Compound & System & Method & Remark & Core-level Cl 2p3/2 binding-energy shift (relative to Cl bonded to Si in gaseous Si2Cl6) [eV] & Initial-state part of the Cl 2p3/2 shift (relative to Cl bonded to Si in gaseous Si2Cl6) [eV] & Final-state (screening) part of the Cl 2p3/2 shift (relative to Cl bonded to Si in gaseous Si2Cl6) [eV] \\
\hline
β-Si$_{3}$N$_{4}$ (0001) surface without adsorbates & Cl atom (bonded to Si, and to Si of the surface; Cl-Si 2.48 Å, Cl-surface Si 2.08 Å) of intact adsorbed Si2Cl6, adsorption density 0.67 nm⁻² & r2SCAN ΔSCF on r2SCAN+rVV10 geometries & not checked against measurements; the surface is metastable, as it has a lower form; partly dissociated, with a bond stretched by over 18%; at best metastable, as a reacted form is lower & -0.97 & 0.48 & -1.45 \\